Computed values

rutile TiO<sub>2</sub>, substitutional lead on the titanium site
functional: r²SCAN
Bader charge of the Pb atom in charge state 0: 2.28 e
Bader charge of the Pb atom in charge state -2: 1.57 e